Calculated properties

Ba2BiFeO6 (space group Fm-3m) | r2SCAN + spin-orbit coupling | magnetic anisotropy constant K: -1.10 MJ/m³ | anisotropy energy E_ani: -0.97 meV per magnetic atom
tetragonal Al₂NbTi (space group I4̄m2, tetragonal) | DFT-r2SCAN | CIE L*: 78 | redness (a*): 0.00 | b*: -2 | CIELAB chroma C*: 2
Ti5CuBi3 (space group P63/mcm) | DFT-r2SCAN | reflectance dip wavelength: 420 nm | R_min at the reflectivity dip: 40 %
monoclinic CrIn₃Tl₃Br₈ (space group C2/m, monoclinic) | r2SCAN+U+rVV10 | calculated smallest direct band-gap energy E_g,dir: 1.25 eV | calculated band gap in the presence of spin-orbit coupling: 1.20 eV
orthorhombic Na₂RbGe₂Br₇ (space group Imm2, orthorhombic) | r2SCAN+rVV10 | E_hull: 24 meV/atom | cohesive energy: 3.01 eV per atom | density: 3.84 g/cm^3
monoclinic Pt₅PdY₄ (space group C2/m, monoclinic) | DFT-r2SCAN | CIE L*: 76 | redness (a*): -1 | b*: 0.00 | CIELAB chroma C*: 1
rhombohedral TaScC₂ (space group R3̄m, rhombohedral) | DFT-r2SCAN | DOS at E_F with SOC: 0.13 per eV per atom | E_coh with spin-orbit coupling: 7.51 eV per atom
tetragonal GaNi₅P (space group P4/mmm, tetragonal) | DFT-r2SCAN | calculated VBM–CBM gap: 0.00 eV
trigonal AuPt₂ (space group P3̄m1, trigonal) | DFT-r2SCAN | enthalpy of formation: 0.04 eV per atom
tetragonal Pd₂Hf₂Mg (space group P4/mbm, tetragonal) | DFT-r2SCAN | 5d-projected electron count per Hf site in the occupied bands: 3.1 | barycentre of the filled part of the Hf 5d band referenced to the Fermi energy: -2.30 eV | 4d-projected electron count per Pd site in the occupied bands: 9.2 | barycentre of the filled part of the Pd 4d band referenced to the Fermi energy: -4.05 eV
orthorhombic MgCs₂I₃Br (space group Immm, orthorhombic) | r2SCAN shifted to the HSE06 gap + spin-orbit coupling | direct absorption onset at α = 1 μm⁻¹: 3.83 eV | calculated E_onset − E_g: 0.08 eV | direct absorption onset at α = 10 μm⁻¹: 5.26 eV | α_dir(589 nm): 0.00 per μm | limiting efficiency of a 0.5-micrometre-thick solar cell based on the direct absorption spectrum: 0.2 %
monoclinic TiHfI₆ (space group C2/m, monoclinic) | r2SCAN+U+rVV10 | mean Ti spin magnetic moment including the spin polarization it induces: 2 Bohr magnetons
monoclinic VCoBr₆ (space group C2/m, monoclinic) | r2SCAN+U+rVV10 | calculated smallest direct band-gap energy E_g,dir: 0.76 eV
Pb2WF8 (space group P-1) | r2SCAN+U+rVV10 | enthalpy of formation: -2.66 eV per atom
tetragonal GaZn₂Zr (space group P4/mmm, tetragonal) | DFT-r2SCAN | enthalpy of formation: -0.47 eV per atom
rhombohedral In₂Zn₂Mg₂Sr (space group R3̄m, rhombohedral) | DFT-r2SCAN | average atomic basin volume of strontium from Bader analysis: 21.6 Å³ | average atomic basin volume of magnesium from Bader analysis: 8.7 Å³ | average atomic basin volume of zinc from Bader analysis: 25.4 Å³ | average atomic basin volume of indium from Bader analysis: 39.8 Å³
olivine-type ZnLi₂Br₄ | r2SCAN shifted to the HSE06 gap | direct absorption onset at α = 1 μm⁻¹: 5.18 eV | calculated E_onset − E_g: 0.03 eV | direct absorption onset at α = 10 μm⁻¹: 5.66 eV | α_dir(589 nm): 0.00 per μm | limiting efficiency of a 0.5-micrometre-thick solar cell based on the direct absorption spectrum: 0.0 %
triclinic AuAsSe₄ (space group P1̄, triclinic) | r2SCAN+rVV10 | occupied Se 4p band center relative to the valence band maximum: -2.52 eV
orthorhombic IrCo₅ (space group Pmmn, orthorhombic) | DFT-r2SCAN | ρλ along the worst axis: 8.88 ×10⁻¹⁶ Ω m² | spin polarization of the current: 15 %
hexagonal AlPdLu (space group P6̄2m, hexagonal) | DFT-r2SCAN | nearest-neighbour bond length d(Pd–Al): 2.60 Å | nearest-neighbour bond length d(Lu–Pd): 2.89 Å
monoclinic BiKP₂S₇ (space group P2₁/c, monoclinic) | r2SCAN+rVV10 | compression modulus: 25 GPa
monoclinic AsP₅ (space group Cm, monoclinic) | r2SCAN+rVV10 | single-crystal elastic constant C46: 4.8 GPa
Li2CoSiO4 (space group Pmn21) | DFT-HSE06 | calculated smallest direct band-gap energy E_g,dir: 5.00 eV
trigonal KNaCmF₆ (space group P3̄, trigonal) | DFT-r2SCAN | m_e* in the ab plane: 9.1 m₀ | electron effective mass along [001]: 11 m₀
monoclinic GaTlNa₂Br₄ (space group P2/m, monoclinic) | r2SCAN+rVV10 shifted to the HSE06 gap | real part of the refractive index for E ∥ a at 589 nm: 2.06 | refractive index n_b at 589 nm: 2.06 | index of refraction at 589 nm for light polarized perpendicular to the ab-plane: 2.14
tetragonal PbFr₂Cl₄ (space group I4/mmm, tetragonal) | r2SCAN+rVV10 | electron effective mass: 0.41 m₀
tetragonal In₂SrBa₂O₆ (space group I4/mmm, tetragonal) | DFT-r2SCAN | electron effective mass: 0.36 m₀
BaZnMn2F8 (space group P2/m) | r2SCAN+U | hole eff. mass (5° from [101]): 1.6 m₀ | hole eff. mass (2° from [101̄]): 39 m₀
cubic InV₆Ge (space group Pm3̄, cubic) | DFT-r2SCAN | electric field gradient (EFG) V_zz at vanadium nuclei: -1.70 ×10²¹ V/m² | η of the EFG at V: 0.73 | abs(C_Q) for V: 2.14 MHz | highest-frequency V NQR line: 0.432 MHz | electric field gradient (EFG) V_zz at indium nuclei: 1.21 ×10²¹ V/m² | η of the EFG at In: 0.00
tetragonal SnVSc (space group P4/nmm, tetragonal), Mössbauer hyperfine parameters of 119Sn | DFT-r2SCAN | Sn isomer shift δ (vs. CaSnO₃ or SnO₂): 1.72 mm/s | tin quadrupole splitting Δ: 0.00 mm/s | electric field gradient (EFG) V_zz at tin nuclei: 0.018 ×10²¹ V/m² | η of the EFG at Sn: 0.00
La4O3N (space group Cmmm) | DFT-r2SCAN | avg. Bader charge (La): 1.58 e | avg. Bader charge (O): -1.48 e | avg. Bader charge (N): -1.88 e
La2NiPt4Ga3 (space group P-4m2) | DFT-r2SCAN | nearest-neighbour bond length d(Pt–Ga): 2.52 Å | nearest-neighbour bond length d(Ni–Pt): 2.56 Å | nearest-neighbour bond length d(La–Pt): 3.16 Å